First-principles data

formula  space group  system  method  result  measured
CuRuTaTi  F-43m  at 2 GPa  DFT-PBE  lattice constant a 6.217 Å; density 10.88 g/cm³; mean distance to the nearest neighbour 2.692 Å  -
CdPbS2  Cm  on the lattice of PbCdSe2  r2SCAN+rVV10  mean distance to the nearest neighbour 2.584 Å; mean distance from the S site to its first shell of neighbours 2.807 Å  -
cinnabar HgTe  -  +0.75% biaxial strain in the (0001) plane  hybrid DFT (HSE06)  computed band gap 0.72 eV  unstrained HgTe (phase not stated): band gap = 0.0 eV (zero-gap material)
Ag3Li3Sn2  Pmm2  -  DFT-PBEsol  energy of formation -0.29 eV/atom  -